Relaxed structures from a DFT study of the reaction Si3H8* → SiH3SiH2* + SiH3* on Co/Si-terminated CoSi(100) precovered with 3.4 CO per nm²

They can include metastable forms and reference structures, such as a clean host or a free molecule. Learned potentials proposed many of the starting structures, and made any amorphous part.

A slab (C4Co48O4Si48), relaxed in rev-vdW-DF2 with the first 48 atoms held:
104
Lattice="12.4992 0 0 -3.1248 9.3744 0 0 0 25" pbc="T T F"
Co 0 2.219 6
Co 6.25 2.219 6
Co 3.125 5.344 6
Co 9.374 5.344 6
Co 0 8.469 6
Co 6.25 8.469 6
Si 0.983 0 6.055
Si 7.232 0 6.055
Si 4.107 3.125 6.055
Si 10.357 3.125 6.055
Si 0.983 6.25 6.055
Si 7.232 6.25 6.055
Si 4.687 0.58 6.874
Si 10.937 0.58 6.874
Co 2.468 1.562 6.929
Co 8.718 1.562 6.929
Si 1.562 3.704 6.874
Si 7.812 3.704 6.874
Co -0.657 4.687 6.929
Co 5.593 4.687 6.929
Si -1.562 6.829 6.874
Si 4.687 6.829 6.874
Co 2.468 7.812 6.929
Co 8.718 7.812 6.929
Co 4.687 2.468 8.21
Co 10.937 2.468 8.21
Co 1.562 5.593 8.21
Co 7.812 5.593 8.21
Co -1.562 8.718 8.21
Co 4.687 8.718 8.21
Si 0.58 1.562 8.264
Si 6.829 1.562 8.264
Si 3.704 4.687 8.264
Si 9.954 4.687 8.264
Si 0.58 7.812 8.264
Si 6.829 7.812 8.264
Co 5.344 0 9.139
Co 11.594 0 9.139
Si 3.125 0.983 9.084
Si 9.374 0.983 9.084
Co 2.219 3.125 9.139
Co 8.469 3.125 9.139
Si 0 4.107 9.084
Si 6.25 4.107 9.084
Co -0.906 6.25 9.139
Co 5.344 6.25 9.139
Si 3.125 7.232 9.084
Si 9.374 7.232 9.084
Co 0.015 2.211 10.42
Co 6.257 2.226 10.424
Co 3.133 5.349 10.427
Co 9.392 5.354 10.425
Co 0.01 8.457 10.419
Co 6.265 8.473 10.419
Si 7.236 0.009 10.488
Si 4.108 3.127 10.497
Si 10.361 3.131 10.484
Si 0.984 6.247 10.505
Si 7.24 6.261 10.491
Si -2.141 9.371 10.495
Si 4.695 0.569 11.303
Si 10.953 0.568 11.293
Co 2.484 1.533 11.299
Co 8.705 1.571 11.338
Si 1.566 3.687 11.305
Si 7.828 3.696 11.293
Co -0.635 4.652 11.31
Co 5.581 4.694 11.348
Si -1.547 6.811 11.304
Si 4.705 6.82 11.293
Co 2.465 7.818 11.347
Co 8.721 7.815 11.359
Co 10.967 2.448 12.582
Co 4.731 2.451 12.621
Co 1.614 5.597 12.633
Co 7.849 5.568 12.591
Co -1.509 8.724 12.615
Co 4.738 8.696 12.594
Si 0.592 1.53 12.862
Si 6.85 1.493 12.862
Si 3.731 4.629 12.879
Si 9.982 4.633 12.864
Si 6.856 7.742 12.864
Si 0.6 7.774 12.88
Si 3.186 0.933 13.441
Si 9.449 0.891 13.422
Co 2.196 3.051 13.417
Si 6.331 4.011 13.431
Co -0.925 6.176 13.408
Si 3.216 7.142 13.434
Si 0.082 4.041 13.468
Si 9.477 7.143 13.47
Co 8.489 2.998 13.56
Co 5.376 6.122 13.568
Co 2.257 9.239 13.565
Co 8.475 9.264 13.552
C 5.443 -0.001 15.312
C 11.718 0.018 15.3
C 8.617 3.15 15.304
C 5.47 6.26 15.314
O 11.795 0.124 16.447
O 8.707 3.267 16.45
O 5.498 0.111 16.461
O 5.544 6.376 16.461
